DFT results

Q: What does r²SCAN give for Ti4FeRh (space group P4/mmm) (-1.5% uniaxial strain along [110])?
A: The a is 3.003 Å, the unit cell dimension c is 9.713 Å, the volumetric mass density is 6.641 g cm⁻³, the ⟨d_NN⟩ is 2.597 Å, the shortest bond length from Rh to its first coordination sphere is 2.641 Å and the longest Rh–X distance (X = first-shell neighbor) is 2.677 Å.

Task: estimate the r²SCAN result for SnPtMg2 (space group Cmc2_1, orthorhombic).
Answer: a 4.231 Å, length of lattice vector b 9.323 Å, unit cell dimension c 8.095 Å, volumetric mass density 7.540 g cm⁻³ and ⟨d_NN⟩ 2.715 Å